First-principles data

Q: What does SCAN give for PbGe3Te4 in Cm?
A: The calculated max. energy gap near EF is 0.609 eV and the calculated energy gap between occupied and unoccupied states is 0.609 eV.